MACE-MPA-0 (machine-learned potential) predicts that InAlAg2Te4 (P2221, #17) (2:2 superlattice) has a formation energy per atom of -0.35 eV per atom.
PET-OMAD-S (machine-learned potential) predicts that ZrVRe (Imma) has a formation energy per atom of -0.31 eV per atom.
PET-OMat-S (machine-learned potential) gives Zn3Cd3S2Se2Te2 (Pm) (1 + 1 superlattice) a formation energy per atom of -0.59 eV per atom.
PBE+rVV10L predicts that a two-dimensional crystal of GaInS2 (remark: doubtful: it includes the strain energy of another functional's geometry) has a formation energy per atom of -0.55 eV per atom.
DFT (LDA) predicts that a two-dimensional crystal of molybdenum(IV) selenide (MoSe2) has a formation energy per atom of -0.69 eV per atom.
SevenNet-0 (machine-learned potential) predicts that MnFeB2 (Pmc21, #26) has a formation energy per atom of -0.44 eV per atom.
DFT-PBEsol predicts that Mg3O2S (P-3m1, #164) has a formation energy per atom of -2.15 eV per atom.
rev-vdW-DF2 predicts that A15 InNb3 (remark: doubtful: it includes the strain energy of another functional's geometry) has a formation energy per atom of 0.03 eV per atom.
DFT-PBEsol gives CoNiAsP (P3m1) (1 + 1 superlattice) (remark: doubtful: it includes the strain energy of another functional's geometry) a formation energy per atom of -0.41 eV per atom.
MACE-MPA-0 (machine-learned potential) gives a two-dimensional crystal of niobium disulphide (NbS2) (remark: doubtful: it includes the strain energy of another functional's geometry) a formation energy per atom of -0.98 eV per atom.
DFT-PBE gives Sc2TaNbRu4 (P4/mmm) (1 + 1 superlattice) (remark: doubtful: it includes the strain energy of another functional's geometry) a formation energy per atom of -0.55 eV per atom.
WC gives NbTaSi2C4 (P3m1, #156) (1:1 superlattice) (remark: doubtful: it includes the strain energy of another functional's geometry) a formation energy per atom of 0.08 eV per atom.
SevenNet-0 (machine-learned potential) predicts that WHfN2 (P-3m1, #164) has a formation energy per atom of -0.87 eV per atom.
PET-OMat-S+D3(BJ) (machine-learned potential) gives CdMgZn2Se2S2 (P3m1) (4 + 4 superlattice) a formation energy per atom of -0.85 eV per atom.
DFT-PBEsol gives Pd3Au2 (Immm, #71) (remark: doubtful: it includes the strain energy of another functional's geometry) a formation energy per atom of -0.04 eV per atom.
PET-OMAD-S (machine-learned potential) gives NbTaAsP (Imm2, #44) a formation energy per atom of -0.86 eV per atom.